DFT results

We ran harmonic transition-state theory on RPBE//rev-vdW-DF2 on the reaction Ni(CH2CHCH2)(Cp)* → Ni(Cp)* + CH2CHCH2* on Ni/Si-terminated NiSi(111) precovered with 5.2 Cl per nm² (1.16 nm² cell) (remark: the layer rearranges into a higher form than its reference, and a lower one may exist; the search may have missed a lower arrangement of the layer; may be too fast, as any rise to the separated fragments isn't counted) and found that its log10 of the reactive uptake coefficient at 300 °C, excluding site blocking by the layer is -25.9. We ran harmonic transition-state theory on r2SCAN+rVV10//rev-vdW-DF2 on the loss of one H atom from adsorbed HCOOH to the Mo(321) surface, leaving COOH* and H*, at a CO precoverage of 9.0 per nm² (surface cell area 1.11 nm²) (remark: the same calculation in rev-vdW-DF2 missed its lab check on clean surfaces' barriers; the layer has a lower arrangement that the search missed; the layer rearranges into a higher form than its reference, and a lower one may exist; the search may have missed a lower arrangement of the layer; any barrier to entering the layer is left out) and found that its log10 of the reactive uptake coefficient at 300 °C, excluding site blocking by the layer is 0.0. When the reaction MoI4* → MoI3* + I* on Si-terminated tetragonal MoSi2(112) precovered with 6.5 CH3 per nm² (1.24 nm² cell) is calculated with harmonic transition-state theory on rev-vdW-DF2 (remark: this method missed its lab check on clean surfaces' barriers; the layer has a lower arrangement that the search missed; the barrier may be far too high, as the path may not begin at the reactant's lowest pose; the surface itself rearranges; the layer rearranges into a higher form than its reference, and a lower one may exist; close to its periodic image, so may depend on the cell's size; may include a further rebuilding of the surface; getting through the layer probably has a higher barrier; may be too fast, as any rise to the separated fragments isn't counted), the log10 of the reactive uptake coefficient at 300 °C, excluding site blocking by the layer is -10.5. We ran harmonic transition-state theory on optB88-vdW//rev-vdW-DF2 on the dissociation of adsorbed HCHO into adsorbed HCO and H on O-precovered Ru(0001) (11.8 O atoms per nm²) (surface cell area 1.02 nm²) (remark: the same calculation in rev-vdW-DF2 missed its lab check on clean surfaces' barriers; the barrier may be too high, as the path starts above the reactants' lowest state; any barrier to entering the layer is left out) and found that its log10 of the reactive uptake coefficient at 300 °C, excluding site blocking by the layer is -6.0.